Simulation summary

## corundum (aluminium oxide), substitutional Ca impurity at the Al site, charge +1, spin 1, about C1 symmetry, nucleus: Al with 6 O at 1.80 to 2.16 Å, 2.16 Å from the atom with the most spin
DD-PBE0 on HSE06 geometries results
remark: the isotropic part lacks core polarization
isotropic ²⁷Al hyperfine coupling a: -13.3 MHz
axial ²⁷Al hyperfine coupling b (A∥ = a + 2b): 0.35 MHz

## w-aluminium nitride, pair made of a substitutional Zn impurity at the Al site and the Al vacancy, charge -1, spin 3/2, about Cs symmetry, nucleus: Al with 4 N at 1.83 to 1.90 Å, 3.86 Å from the atom with the most spin, mean of 2 alike
PBEsol on HSE06 geometries results
remark: the isotropic part lacks core polarization
isotropic ²⁷Al hyperfine coupling a: -6.52 MHz
axial ²⁷Al hyperfine coupling b (A∥ = a + 2b): 0.35 MHz